rhombohedral Bi2PbSi (R3m, #160) / DFT (PBEsol) / a-axis length 4.888 angstrom / c-axis lattice parameter 19.60 angstrom / D_calc 8.022 g cm⁻³ / ⟨d_NN⟩ 2.866 angstrom